Computed values

HSE12s run on Mg₃Zn₂Te₅ (I4̄m2, tetragonal), +2.25% uniaxial strain along [001] finished: theoretical lowest direct bandgap = 2.634 eV
DFT-PBEsol run on CdCo₂P₂ (I4/mmm, tetragonal) finished: volume per atom = 13.0 Å³/atom